When Zr substituting for Ti in TiRuPtAl (P4mm) (1 in 8) is calculated with HSE06, the mean density of states in a window of roughly ±0.4 eV centred on EF is 0.293 states/eV per atom.
When the neutral point defect V_Sr in SrLa2InN (P4/mmm, no. 123) (30-atom cell) is calculated with optB88-vdW, the mean density of states in a window of roughly ±0.4 eV centred on EF is 0.636 states/eV per atom.
When Ru5Rh3Co4 (P3m1, no. 156) is calculated with LDA, the mean density of states in a window of roughly ±0.4 eV centred on EF is 1.123 states/eV per atom, the spin polarization around the Fermi energy is -6.16 % and the maximum local spin moment is 1.613 Bohr magnetons.
We ran r²SCAN+rVV10 on NbW3Se7Te (P3m1, no. 156) and found that its mean density of states in a window of roughly ±0.4 eV centred on EF is 0.264 states/eV per atom.
We ran r²SCAN+SOC on the neutral point defect V_Si in SrAl3Si (I4mm, no. 107) (45-atom cell) and found that its mean density of states in a window of roughly ±0.4 eV centred on EF is 0.327 states/eV per atom.
We ran r²SCAN-L on In5NP3Sb (Cm, no. 8) and found that its mean density of states in a window of roughly ±0.4 eV centred on EF is 0.082 states/eV per atom.
We ran r2SCAN on Ir2Pt6GeSi7 (Pm) and found that its mean density of states in a window of roughly ±0.4 eV centred on EF is 0.199 states/eV per atom.
We ran MS-PBEl on KCd4As3 (R-3m, no. 166) and found that its mean density of states in a window of roughly ±0.4 eV centred on EF is 0.074 states/eV per atom.
When the point defect Cl_S (next to 4 Ba and 2 La) in Ba5La3S8 (R-3m, no. 166) (1 in 16) is calculated with PBEsol, the mean density of states in a window of roughly ±0.4 eV centred on EF is 0.388 states/eV per atom.
When BaCu2P4 (I4/mmm, no. 139) is calculated with PBEsol, the mean density of states in a window of roughly ±0.4 eV centred on EF is 0.356 states/eV per atom.
When SrPd2GeP (I4mm, no. 107) is calculated with r2SCAN, the mean density of states in a window of roughly ±0.4 eV centred on EF is 0.449 states/eV per atom.
When the point defect Zr_Ti in TiNi2Cu (Pmmn, no. 59) (1 in 8) is calculated with HISS, the mean density of states in a window of roughly ±0.4 eV centred on EF is 0.346 states/eV per atom.
When the point defect Sb_P (site 3 of 3) in La2Ni4GeP3 (Cmm2, no. 35) (1 in 9) is calculated with GAM, the mean density of states in a window of roughly ±0.4 eV centred on EF is 0.529 states/eV per atom.
We ran r2SCAN on Al substituting for Ni in NiB (Cmcm) (1 in 12) and found that its mean density of states in a window of roughly ±0.4 eV centred on EF is 0.364 states/eV per atom.
We ran r²SCAN+SOC on the point defect Ca_Ru in orthorhombic RuB2 (1 in 8) and found that its mean density of states in a window of roughly ±0.4 eV centred on EF is 0.266 states/eV per atom.
We ran HSE06 on the neutral point defect V_Ni in Fe2NiZnN (P4/mmm, no. 123) (30-atom cell) and found that its mean density of states in a window of roughly ±0.4 eV centred on EF is 0.215 states/eV per atom, its spin polarization around the Fermi energy is -44.43 %, its total spin magnetic moment of the cell is 31.38 Bohr magnetons and its maximum local spin moment is 2.745 Bohr magnetons.
We ran HSE12s on the point defect Na_W in WAl5 (P6_322, no. 182) (1 in 8) and found that its mean density of states in a window of roughly ±0.4 eV centred on EF is 0.206 states/eV per atom.
We ran PBEsol on NbMo4 (I4/m) and found that its mean density of states in a window of roughly ±0.4 eV centred on EF is 0.547 states/eV per atom.
We ran PBEsol on Gd substituting for Y (15-fold site) in Y5Si3 (P63/mcm) (1 in 20) and found that its mean density of states in a window of roughly ±0.4 eV centred on EF is 0.698 states/eV per atom, its spin polarization around the Fermi energy is -1.63 %, its total spin magnetic moment of the cell is 7.371 Bohr magnetons and its maximum local spin moment is 7.087 Bohr magnetons.
When the neutral point defect Ba_Sr in BaSrZn2 (R3m, no. 160) (28-atom cell) is calculated with HSE06, the mean density of states in a window of roughly ±0.4 eV centred on EF is 0.822 states/eV per atom.
When MnAgIn2Te4 (I-42m, no. 121) is calculated with r2SCAN, the mean density of states in a window of roughly ±0.4 eV centred on EF is 0.329 states/eV per atom, the spin polarization around the Fermi energy is -42.63 % and the maximum local spin moment is 4.379 Bohr magnetons.
When NbNiPt (Pmmn, no. 59) is calculated with HSE06, the mean density of states in a window of roughly ±0.4 eV centred on EF is 0.461 states/eV per atom.
When the point defect Cr_Ge in Ni2Ge (P6_3/mmc, no. 194) (25% Cr) is calculated with vdW-DF-cx, the mean density of states in a window of roughly ±0.4 eV centred on EF is 0.836 states/eV per atom, the spin polarization around the Fermi energy is 17.59 %, the total spin magnetic moment of the cell is 2.905 Bohr magnetons and the maximum local spin moment is 2.305 Bohr magnetons.
We ran r²SCAN+SOC on Sn3Si5C6Ge2 (P1, no. 1) and found that its mean density of states in a window of roughly ±0.4 eV centred on EF is 0.123 states/eV per atom.
When Ca3PdGa3Ge2 (P31m) is calculated with HSE06, the mean density of states in a window of roughly ±0.4 eV centred on EF is 0.256 states/eV per atom.
We ran rVV10 on the neutral point defect S_Se (site 7 of 7) in Ti2Sn2SSe7 (P3m1, no. 156) (36-atom cell) and found that its mean density of states in a window of roughly ±0.4 eV centred on EF is 0.385 states/eV per atom.
We ran r2SCAN on the point defect Cd_Ca in Ca2MgPd4Sb3 (P-4m2, no. 115) (1 in 8) and found that its mean density of states in a window of roughly ±0.4 eV centred on EF is 0.461 states/eV per atom.
When the neutral point defect Va_Ti in TiVWSi6 (P2, no. 3) (36-atom cell) is calculated with TM, the mean density of states in a window of roughly ±0.4 eV centred on EF is 0.335 states/eV per atom.
When a neutral Al vacancy in Zn7Al (P-6m2) (48-atom cell) is calculated with PBEsol, the mean density of states in a window of roughly ±0.4 eV centred on EF is 0.242 states/eV per atom.
When the neutral point defect V_Mg in MgScS2 (R-3m, no. 166) (28-atom cell) is calculated with PBEsol, the mean density of states in a window of roughly ±0.4 eV centred on EF is 0.370 states/eV per atom.
When Zn substituting for Ti (6-fold site) in Ti3C2Si (P63/mmc) (1 in 24) is calculated with PBEsol, the mean density of states in a window of roughly ±0.4 eV centred on EF is 0.288 states/eV per atom.
When the neutral point defect Co_Hf in Hf2Co6B (P4/mmm, no. 123) (36-atom cell) is calculated with PBEsol, the mean density of states in a window of roughly ±0.4 eV centred on EF is 0.891 states/eV per atom, the spin polarization around the Fermi energy is -45.14 %, the total spin magnetic moment of the cell is 15.9 Bohr magnetons and the maximum local spin moment is 2.081 Bohr magnetons.